Calculated properties

Within r2SCAN, La2Mo2Si2C (C2/m) is found to have a C46 of 6.2 GPa.
Within r2SCAN with spin–orbit coupling, Zn2PbRb2S4 (C2/m) is found to have a valence-band spin-splitting energy of 0.00 meV, a VB spin-splitting coefficient α of 0.00 eV Å, a spin splitting Δ_CB of 0.00 meV and a conduction-band spin-splitting constant α of 0.00 eV Å.
Within r2SCAN+rVV10, TlCs3Sb2 (Ibam) is found to have a calculated bandgap of 0.77 eV.
AlZrSc (I4mm) was studied in r2SCAN, where its ε_1 at 633 nm equals -1.7 and its imaginary part of the dielectric function at 633 nm equals 19.